Ir thermal ALD (Ir(MeCp)(CHD)/purge/HI/purge/H2/purge) on Ir(111) (doses: 10 Pa for 2 s then 100 Pa for 10 s then 100 Pa for 10 s, with 5 s purges, chd: 1,3-cyclohexadiene) was studied in a mean-field microkinetic model on rev-vdW-DF2 (worse than guessing on published processes) (remark: this model missed its lab check; the model has no sink for the precursor's carbon, so any that stays limits growth; no growth of Ir; that may be false, as this functional puts deposition too far uphill), where its net Ir gain per ALD cycle at a substrate temperature of 300 °C equals 0.00 atoms/nm².